Calculated properties

Q: What does harmonic transition-state theory on r²SCAN+rVV10//rev-vdW-DF2 give for the reaction CCC* → C2* + C* on Ir(211) (remark: the same calculation in rev-vdW-DF2 missed its lab check on barriers; the barrier may be too low, as DFT didn't follow the whole path)?
A: The log10 of the forward rate constant in s⁻¹ (200 °C) is -0.4, the log10 of the forward rate constant in s⁻¹ (300 °C) is 1.9, the log10 of the forward rate constant in s⁻¹ (400 °C) is 3.6 and the log10 of the backward rate constant in s⁻¹ (300 °C, per site at unit coverages) is -6.0.

Task: estimate the harmonic transition-state theory on RPBE//rev-vdW-DF2 result for the reaction SiH2* → SiH* + H* on Si-terminated tetragonal MoSi2(112) (remark: the surface itself rearranges; no saddle, as the path falls straight to the products).
Answer: log10 of the forward rate constant in s⁻¹ (200 °C) 6.2, log10 of the forward rate constant in s⁻¹ (300 °C) 7.3, log10 of the forward rate constant in s⁻¹ (400 °C) 8.1 and log10 of the backward rate constant in s⁻¹ (300 °C, per site at unit coverages) 5.2

Q: What does harmonic transition-state theory on r²SCAN+rVV10//rev-vdW-DF2 give for the reaction TiF* → Ti* + F* on Si-terminated C54-TiSi2(111) precovered with 8.8 Si per nm² (surface cell area 1.36 nm²) (remark: the same calculation in rev-vdW-DF2 missed its lab check on clean surfaces' barriers; the surface itself rearranges; no saddle was found on the path)?
A: The log10 of the forward rate constant in s⁻¹ (200 °C) is 3.6, the log10 of the forward rate constant in s⁻¹ (300 °C) is 5.3, the log10 of the forward rate constant in s⁻¹ (400 °C) is 6.5 and the log10 of the backward rate constant in s⁻¹ (300 °C, per site at unit coverages) is 11.3.

Q: What does harmonic transition-state theory on RPBE//rev-vdW-DF2 give for Al(CH₃CH(CH₂)CH₃)3Br* → Al(CH₃CH(CH₂)CH₃)2Br* + CH₃CH(CH₂)CH₃* on the Al/Sc-terminated Al₃Sc(111) surface?
A: The log10 of the forward rate constant in s⁻¹ (200 °C) is 8.0, the log10 of the forward rate constant in s⁻¹ (300 °C) is 8.8, the log10 of the forward rate constant in s⁻¹ (400 °C) is 9.3 and the log10 of the backward rate constant in s⁻¹ (300 °C, per site at unit coverages) is 3.5.

Task: estimate the harmonic transition-state theory on r²SCAN+rVV10//rev-vdW-DF2 result for scission of surface-bound CHC(C)C(CH₃)CO into surface-bound CCC(CH₃)CO and CH on Ru(101̄5) (remark: the same calculation in rev-vdW-DF2 missed its lab check on barriers).
Answer: log10 of the forward rate constant in s⁻¹ (200 °C) -0.5, log10 of the forward rate constant in s⁻¹ (300 °C) 1.8, log10 of the forward rate constant in s⁻¹ (400 °C) 3.3 and log10 of the backward rate constant in s⁻¹ (300 °C, per site at unit coverages) -3.1

Task: estimate the harmonic transition-state theory on RPBE//rev-vdW-DF2 result for the reaction Ni(Me-amd)* + H* → Ni* + HMe-amd* on Ni(111) (HMe-amd: N,N'-dimethylacetamidine, Me-amd: N,N'-dimethylacetamidinate).
Answer: log10 of the forward rate constant in s⁻¹ (200 °C, per site at unit coverages) 2.0, log10 of the forward rate constant in s⁻¹ (300 °C, per site at unit coverages) 4.1, log10 of the forward rate constant in s⁻¹ (400 °C, per site at unit coverages) 5.6 and log10 of the backward rate constant in s⁻¹ (300 °C, per site at unit coverages) 11.6

Task: estimate the harmonic transition-state theory on r²SCAN+rVV10//rev-vdW-DF2 result for N₂H₄* → NH₂NH* + H* on Mo(110) precovered with 8.9 Cl/nm² (surface cell area 1.12 nm²) (remark: the same calculation in rev-vdW-DF2 missed its lab check on clean surfaces' barriers; the layer rearranges into a higher form than its reference, and a lower one may exist; the barrier may be too high, as the path starts above the reactants' lowest state).
Answer: log10 of the forward rate constant in s⁻¹ (200 °C) 5.2, log10 of the forward rate constant in s⁻¹ (300 °C) 6.6, log10 of the forward rate constant in s⁻¹ (400 °C) 7.6 and log10 of the backward rate constant in s⁻¹ (300 °C, per site at unit coverages) -0.7

Task: estimate the harmonic transition-state theory on RPBE//rev-vdW-DF2 result for the reaction Ta(HN(CH3)2)N* → TaN* + HN(CH3)2* on N-terminated ε-TaN(10-11).
Answer: log10 of the forward rate constant in s⁻¹ (200 °C) 4.3, log10 of the forward rate constant in s⁻¹ (300 °C) 5.8, log10 of the forward rate constant in s⁻¹ (400 °C) 6.9 and log10 of the backward rate constant in s⁻¹ (300 °C, per site at unit coverages) 5.0

Q: What does harmonic transition-state theory on optB88-vdW//rev-vdW-DF2 give for Br loss from SiBr₄* to give SiBr₃* and Br* on the Si-terminated (210) facet of HfSi (axis convention b < c < a) (remark: the same calculation in rev-vdW-DF2 missed its lab check on barriers)?
A: The log10 of the forward rate constant in s⁻¹ (200 °C) is 11.7, the log10 of the forward rate constant in s⁻¹ (300 °C) is 11.9, the log10 of the forward rate constant in s⁻¹ (400 °C) is 12.0, the log10 of the backward rate constant in s⁻¹ (300 °C, per site at unit coverages) is -10.3 and the log10 of the reaction probability per collision from the gas (300 °C) is 0.0.

Q: What does harmonic transition-state theory on rev-vdW-DF2 give for the transfer of one hydrogen atom from adsorbed CH₃NCH₂ to the Mo/N-terminated β-Mo₂N(001) surface to leave adsorbed CH₂NCH₂ (remark: this method missed its lab check on barriers)?
A: The log10 of the forward rate constant in s⁻¹ (200 °C) is 7.2, the log10 of the forward rate constant in s⁻¹ (300 °C) is 8.2, the log10 of the forward rate constant in s⁻¹ (400 °C) is 8.8 and the log10 of the reaction probability per collision from the gas (300 °C) is 0.0.

Task: estimate the harmonic transition-state theory on optB88-vdW//rev-vdW-DF2 result for hydrogen abstraction from HCOOH* by acac*, yielding HCOO* and Hacac*, on Cu(111) (Hacac: acetylacetone (enol), acac: acetylacetonate) (remark: the same calculation in rev-vdW-DF2 missed its lab check on barriers; no saddle, as the path falls straight to the products).
Answer: log10 of the forward rate constant in s⁻¹ (200 °C, per site at unit coverages) 13.0, log10 of the forward rate constant in s⁻¹ (300 °C, per site at unit coverages) 13.1, log10 of the forward rate constant in s⁻¹ (400 °C, per site at unit coverages) 12.8 and log10 of the backward rate constant in s⁻¹ (300 °C, per site at unit coverages) 9.0

Q: What does harmonic transition-state theory on rev-vdW-DF2 give for the elementary step CH₂CHCH₂* + O* → CH₂CHCH* + OH* on Rh(211) (remark: this method missed its lab check on barriers)?
A: The log10 of the forward rate constant in s⁻¹ (200 °C, per site at unit coverages) is -3.1, the log10 of the forward rate constant in s⁻¹ (300 °C, per site at unit coverages) is -0.5, the log10 of the forward rate constant in s⁻¹ (400 °C, per site at unit coverages) is 1.4 and the log10 of the backward rate constant in s⁻¹ (300 °C, per site at unit coverages) is 1.1.